DFT results

According to HSE06+D3, rhombohedral Sn2O3 [#148] has a net spin moment of 0.00 μB per atom. According to r2SCAN, monoclinic TlPb2InSe4 [#12] has a net spin moment of 0.00 μB per atom. According to r2SCAN+rVV10, AgAlS2 [R3m] has a net spin moment of 0.00 μB per atom. According to r2SCAN, cubic Mg3P2 has a net spin moment of 0.00 μB per atom. According to r2SCAN, wurtzite CuCl [#186] has a net spin moment of 0.00 μB per atom. According to r2SCAN, rhombohedral Tb4Sc3Se7 [#166] (remark: 4f moments left out) has a net spin moment of 0.00 μB per atom. According to r2SCAN, Y3Ta3OsIr4PtSb6 [Pmm2] has a net spin moment of 0.00 μB per atom. At the r2SCAN level, rhombohedral Ni4Be4P [#160] shows a net spin moment of 0.00 μB per atom. At the r2SCAN+rVV10 level, rhombohedral GeSb2Te [#160] shows a net spin moment of 0.00 μB per atom. According to r2SCAN+U, orthorhombic Cu2Ta4O11 [#19] has a net spin moment of 0.00 μB per atom. At the r2SCAN level, rhombohedral Sr3Cd2O5 [#166] shows a net spin moment of 0.00 μB per atom. At the r2SCAN+rVV10 level, tetragonal Zn2(BF4)As [#122] shows a net spin moment of 0.00 μB per atom. According to r2SCAN, ThSi2-type YSi2 [I41/amd] has a net spin moment of 0.00 μB per atom. At the r2SCAN level, monoclinic Ba2Si3O8 [#4] shows a net spin moment of 0.00 μB per atom. At the r2SCAN level, TiNbO2 [R-3m] (remark: the magnetic order is undecided) shows a net spin moment of 0.03 μB per atom. According to r2SCAN, cubic PaFe4P12 [#204] has a net spin moment of 0.06 μB per atom. According to r2SCAN+rVV10, monoclinic ZrSeS2 [#11] has a net spin moment of 0.00 μB per atom. At the r2SCAN level, triclinic Rh3Ir5Sb8Se6S2 [#1] shows a net spin moment of 0.00 μB per atom. According to r2SCAN, rock-salt TaN has a net spin moment of 0.00 μB per atom. According to HSE06, ZnBe2S3 [Cmc21] has a net spin moment of 0.00 μB per atom. According to r2SCAN, rhombohedral Ta3B [#167] has a net spin moment of 0.00 μB per atom. According to r2SCAN, PmPd2Pb [Fm-3m] (remark: 4f moments left out) has a net spin moment of 0.00 μB per atom. At the r2SCAN level, NaHg5 [P6/mmm] shows a net spin moment of 0.00 μB per atom. According to r2SCAN, LiLaPt2O6 [Pmn21] has a net spin moment of 0.00 μB per atom.